Simulation summary

r2SCAN run on RhIr2Te5Se in Cm, monoclinic finished: computed band gap = 0.00 eV
HSE06 run on GaRhCl6 in P4332 finished: computed band gap = 3.78 eV
r2SCAN run on Pt5Cu3Zn2 in R-3m, rhombohedral finished: computed band gap = 0.00 eV
VASP (PBEsol with hybrid band edges) run on ZnTe:P (N_P = 10^20 cm⁻³, T_growth = 1000 °C, anion share = 0.98) finished: log10 of the holes per cm³ = 19.74, acceptor level = 0.0447 eV, log10 of the solubility per cm³ = 18.71, supersaturation = 0.570 eV